Calculated properties

| Formula | Space group | Functional | Lowest optical phonon at the zone centre (negative if imaginary) [cm⁻¹] |
|---|---|---|---|
| TaSiCSn | P3m1 | MACE-MPA-0 (machine-learned potential) | -40.71 |